Computed values

MoRh3 on GaN(10-10) by DFT-r2SCAN -> interface energy per unit area 2.24 J/m^2
YSe/GaN (0001) by DFT-r2SCAN -> interface energy per unit area 1.01 J/m^2
NbC/AlGaN2 (000-1) by DFT-r2SCAN -> interface energy per unit area -0.21 J/m^2
HfGa3 on ZnS(001) by DFT-r2SCAN -> interface energy per unit area 0.41 J/m^2
ZrNi/AlN (0001) by DFT-r2SCAN -> interface energy per unit area 1.85 J/m^2
IrSi/Si (100), with P segregated at the interface by DFT-r2SCAN -> interface energy per unit area 1.10 J/m^2
CrB/BP (110) by DFT-r2SCAN -> interface energy per unit area 3.10 J/m^2
Ti3Pd5/BP (001) by DFT-r2SCAN -> interface energy per unit area 0.37 J/m^2